Calculated properties

Crystal	Symmetry	Functional	Formation energy per atom [eV atom⁻¹]
CaPb2TeO6	P-3	r²SCAN	-1.47
Cs5OsTa4OF29	P1	r2SCAN+rVV10	-3.29